Sc6MnAs2, (10-10) film, about 12 Å thick (on the ordered crystal's own axes), with La for the outermost Sc | HSE06 hybrid DFT (remark: doubtful) | WF 2.58 eV
Ta3MnRu2 (space group P4/mmm), (110) facet, 6.4 Å thick | r2SCAN meta-GGA | WF 4.68 eV
Ta6WMo5 (space group Immm), (001) facet, 20.3 Å thick | r2SCAN+SOC | WF 4.68 eV
IrZn2Ge (space group P6_3/mmc), (0001) facet, 8.2 Å thick | r2SCAN+rVV10 | WF 3.97 eV